Computed values

Q: What does RPBE on r2SCAN geometries give for one impact of a neutral 25 eV Br atom on clean (-111) surface of monoclinic HfO2 (normal incidence, impact line 0.80 Å from an O atom 1.2 Å below the top and 1.59 Å from a Hf atom 1.2 Å below the top, slab at 0 K) (remark: not checked against measurements; one trajectory, not a mean)?
A: The net energy change after the Br impact: relaxed slab with the Br plus whatever left it at rest, minus pristine slab plus free Br is -0.36 eV.

Task: estimate the r²SCAN result for the bcc W Σ9 (221)[1-10] symmetrical tilt grain boundary containing Si (dopant on W site, 1.11 dopant atoms/nm²).
Answer: shortest Si–W interatomic distance 2.44 Å, net atomic charge of the Si solute from Bader analysis -0.58 e and grain boundary expansion relative to the clean boundary, measured along the boundary normal -0.05 Å

Q: What does r²SCAN give for a Zn atom (bonded to 4 O; 2.53 Å from the defect) at two interstitial H from a split H2 (charge 0; as one H on metal and a hydroxyl; the metals nearest to either H are In at 1.9 Å, Zn at 2.4 Å, Zn at 2.4 Å, Zn at 2.5 Å and Zn at 2.5 Å) in amorphous In-Ga-Zn oxide (In:Ga:Zn = 2:1:2) (remark: such values missed their lab check; a learned potential made the glass)?
A: The ⁶⁷Zn quadrupolar coupling constant C_Q is 21.3 MHz and the electric field gradient asymmetry parameter is 0.75.

Q: What does BEEF-vdW on rev-vdW-DF2 geometries give for an ordered monolayer of the phosphonic acid C4H11O3P (R-PO(OH)2 → RPO3* + H2, R = butyl) on bare Al(111) (4.15 molecules per nm², 2 per cell) (remark: not checked against measurements)?
A: The work function of the unfunctionalized surface is 4.27 eV.

Task: estimate the r²SCAN result for Hf0.25Zr0.75O2:Si (Pca2₁, Si on 3.12% of cation sites) (at zero stress, one Zr24Hf7SiO64 SQS realization, spatially uniform switching, roles of polar and spacer layers exchanged) (remark: the same calculation in r2SCAN+rVV10 missed its lab check; another path to the same state is lower; real films switch at far lower fields).
Answer: intrinsic coercive field from the maximum slope of the switching path, forward 10.8 MV/cm and intrinsic coercive field for backward switching, from the steepest slope of the energy path 11.1 MV/cm

Task: estimate the r2SCAN with semicore states result for a Ga atom (bonded to 4 O at 1.83 to 1.89 Å) in amorphous InGaZnO4 (cooled at 3 K/ps) (defect-free, quenched sample 6) (remark: such values missed their lab check; a learned potential made the glass).
Answer: ⁷¹Ga C_Q 14.3 MHz

Q: What does RPBE//rev-vdW-DF2 give for additional I adatom on Ru(0001) already carrying 4.9 I atoms/nm² (surface cell area 1.02 nm²) (remark: the same calculation in rev-vdW-DF2 missed its lab check on clean surfaces)?
A: The ΔE_ads (negative for stable adsorption) is -1.75 eV and the adsorption energy penalty vs. the clean surface (positive = weaker binding) is 1.23 eV.

Q: What does RPBE on rescaled r2SCAN geometries give for one additional N atom incorporated in an amorphous TiN matrix (single model, transition state limiting the easiest long-range path, neighbours N (1.72 Å), Ti (1.92 Å), Ti (2.04 Å), Ti (2.14 Å), ZPE not included) (remark: not checked against measurements; a most stable site has a host atom moved to another place, and a lower one may have been missed; exchange with the host's own atoms wasn't searched, and may be easier; for H in metallic glasses such barriers are mostly above the measured ones; a learned potential made the glass)?
A: The activation energy for diffusion is 3.09 eV.

Q: What does LAK on r2SCAN geometries give for an In atom (bonded to 6 O at 2.12 to 2.36 Å) (the higher in coupling of 2 such) in non-crystalline In-Ga oxide of metal composition In:Ga = 3:1 (melt-quench model no. 6, without defects) (remark: such values missed their lab check, which had only other elements; a learned potential made the glass)?
A: The C_Q(¹¹⁵In) is -124 MHz.

Q: What does binary-encounter-Bethe (BEB) theory on G0W0 levels//ωB97X-D3(BJ) give for gaseous CaH (name: calcium monohydride) (remark: not checked against measurements)?
A: The total electron impact ionisation cross-section at 8 eV is 1.27 Å², the total electron impact ionisation cross-section at 10 eV is 2.58 Å², the total electron impact ionisation cross-section at 12 eV is 3.79 Å², the total electron impact ionisation cross-section at 15 eV is 5.04 Å², the total electron impact ionisation cross-section at 20 eV is 6.13 Å² and the total electron impact ionisation cross-section at 30 eV is 6.70 Å².

Q: What does PBEsol ΔSCF on r2SCAN+rVV10 geometries give for a surface Ti atom (bonded to 4 O and F, and to I of the adsorbate; 1.7 Å below the adsorbate-free surface's top heavy atom) beside reacted SiH2I2 (split into FH2ISi (with F from the slab, with no bond to the surface) and I (on Ti)) on fluorinated anatase TiO2(101) surface holding 5.2 bridging and 5.2 terminal F per nm² (at a coverage of 0.86/nm²) (remark: its lab check passed, but had no case like this; other products may be lower; less sure, as electrons probably drifted into a level that the hole pulls down; less sure for a transition metal in a compound)?
A: The Ti 2p3/2 BE shift from the substrate signal is -0.20 eV.

Q: What does r2SCAN on HSE06 geometries give for a Mg–Fe defect pair (MgGa–FeGa) in β-Ga2O3 (charge -1, spin 5/2, on the Ga site with 6 O at a mean 2.00 Å and the Ga site with 6 O at a mean 2.00 Å, about C1 symmetry, nucleus: Mg with 6 O at 2.00 to 2.14 Å, part of the defect, 3.01 Å from the atom with the most spin)?
A: The magnesium-25 quadrupole coupling constant eQV_zz/h is 4.17 MHz and the site spin magnetisation (Voronoi-cell integration) is 0.003 electrons.

Task: estimate the r2SCAN+rVV10 result for Sc/Mo co-doped tetragonal ZrO2 (P42/nmc) with 12.5% Sc and 6.25% Mo on the cation sites (fully relaxed, single Zr26Sc4Mo2O64 SQS).
Answer: volume per cation 33.44 Å3

Q: What does HSE give for Ti on Ga's site in zinc-blende GaP in F-43m (charge 0, spin 1/2, about D2 symmetry, nucleus: Ga with 4 P at 2.36 to 2.37 Å, 3.88 Å from the atom with the most spin, mean of 4 alike) (remark: the isotropic part lacks core polarization)?
A: The principal value of A(⁶⁹Ga) closest to zero is 1.85 MHz, the ⁶⁹Ga principal hyperfine coupling constant (second largest in magnitude) is 2.96 MHz and the ⁶⁹Ga principal hyperfine coupling constant (largest in magnitude) is 3.23 MHz.

Task: estimate the PBE0-D3(BJ)//ωB97X-D3(BJ) result for the gas-phase dissociative ionization e⁻ + Te(NHMe)(NEtMe) → Te(NHMe) + NEtMe⁺ (rearranged) + 2 e⁻ (remark: not checked against measurements).
Answer: 0 K thermochemical limit for the reaction 6.96 eV

Task: estimate the r2SCAN on HSE06 geometries result for a Si–Al defect pair (SiC–AlSi) in 4H-SiC (4H polytype, charge 0, spin 1/2, on the quasi-cubic site of C and the quasi-cubic site of Si, about C3v symmetry, nucleus: Si with 3 Si at 2.16 to 2.17 Å and 1 Al at 2.36 Å, part of the defect and with the most spin) (remark: the isotropic part lacks core polarization).
Answer: A_iso(²⁹Si) -145 MHz and anisotropic part b of the silicon-29 hyperfine interaction (where A∥ = a + 2b) -60.1 MHz

Q: What does r²SCAN give for an O atom (bonded to 1 In and 3 Zn; 2.62 Å from the defect) at an O vacancy (charge 0; the missing O was bonded to 1 In and 3 Zn; nearest metals Zn at 1.5 Å, Zn at 1.7 Å, Zn at 1.8 Å, In at 2.8 Å and In at 2.9 Å) in non-crystalline In-Zn oxide of metal composition In:Zn = 1:2 (remark: not checked against measurements; a learned potential made the glass; with the core hole its sign may differ)?
A: The initial-state O 1s core-level binding energy shift relative to the O average in the defect-free film is 0.19 eV and the O 1s binding energy shift without final-state effects, relative to the same atom in the absence of the defect is 0.09 eV.

Task: estimate the r2SCAN+rVV10 result for the reaction PH3(g) + Cl* → PH2* + HCl(g) (exchange with a surface group; the molecule's H atom bonds to the surface group's Cl atom, and the rest of the molecule stays on the surface) at a surface Ga atom on otherwise unpassivated GaSb(110) surface (Sb-H at a neighbouring site, 1.58 nm² periodic surface cell) (remark: not checked against measurements).
Answer: reactant adsorption energy (negative if bound) -0.98 eV, E(separated products) − E(separated reactants) 0.74 eV, reaction energy excluding product desorption (separated reactants to adsorbed products) 0.18 eV and energy cost of desorbing the gaseous product from the surface 0.56 eV

Q: What does r2SCAN+rVV10 give for the reaction Ge-Se + HCl → Ge-Cl + H-Se of one molecule with one Ge-Se bond in amorphous GeSe (at one 2.4 Å bond picked as typical, with the attacked Ge bonded to 2 Se and 2 Ge, and the leaving Se to 2 Ge at an angle of 96° to the bond) (remark: not checked against measurements; a learned potential made the glass)?
A: The encounter complex energy relative to the infinitely separated molecule and glass is 0.05 eV.

Q: What does DD-PBE0 on HSE06 geometries give for La on Zr's site next to Si on Hf's site in HfZrO4 in Pc (polar orthorhombic phase, Hf and Zr in alternate (001) planes, charge 0, spin 1/2, about C1 symmetry, nucleus: La with 8 O at 2.31 to 2.72 Å, part of the defect, 4.41 Å from the atom with the most spin) (remark: a lower, rearranged state exists)?
A: The site spin magnetisation (Voronoi-cell integration) is 0.000 electrons.

Task: estimate the r²SCAN result for a substitutional vanadium impurity at the Si site in sinoite (Si2N2O) (most stable geometry for each charge state) (remark: not checked against measurements).
Answer: Ω_rel at q = 0 6.7 Å3

Q: What does harmonic transition-state theory on rev-vdW-DF2 give for the elementary reaction Ti(CH3)Cl3(ads) + SiCl3(ads) → Ti(CH3)Cl2(ads) + SiCl4(ads) on the Si/Ti-terminated (131) surface of C54-TiSi2 in the a < b < c setting (remark: this method missed its lab check on barriers; the saddle has no imaginary mode on a rigid slab)?
A: The common logarithm of the rate constant of the forward reaction in s⁻¹ per site, at 200 °C and unit coverages is -3.5, the common logarithm of the rate constant of the forward reaction in s⁻¹ per site, at 300 °C and unit coverages is -0.5, the common logarithm of the rate constant of the forward reaction in s⁻¹ per site, at 400 °C and unit coverages is 1.6 and the base-10 logarithm of the per-site reverse rate constant in s⁻¹ at 300 °C and unit coverages is 12.8.

Task: estimate the r²SCAN result for an O atom (bonded to 2 Ga and 1 Zn; 3.70 Å from the defect) at an O vacancy holding one H (charge -1; as H on metal; the missing O was bonded to 2 Ga and 1 Zn; nearest metals Ga at 1.7 Å, Ga at 2.0 Å, Zn at 2.2 Å, Ga at 3.6 Å and Ga at 3.6 Å) in non-crystalline Ga-Zn oxide of metal composition Ga:Zn = 1:1 (remark: not checked against measurements; a learned potential made the glass; metals trap two of the electrons; without the cell's charged background, about 0.2 eV higher per unit of positive charge; with the core hole its sign may differ).
Answer: initial-state O 1s core-level binding energy shift relative to the O average in the defect-free film 0.22 eV and O 1s binding energy shift without final-state effects, relative to the same atom in the absence of the defect 0.00 eV

Task: estimate the rev-vdW-DF2 result for Rh(cyclo[CCHCHCHCH]) adsorbed on Si-terminated MnP-type RhSi(011) (axes b < a < c) precovered with 15.2 Si per nm² (surface cell area 1.58 nm²) (remark: the surface itself rearranges; an adsorbed state may be short-lived).
Answer: adsorbate net charge from Bader charge analysis -1.54 e, work function shift upon adsorption -0.46 eV and highest harmonic vibrational frequency of the adsorbate 3153 1/cm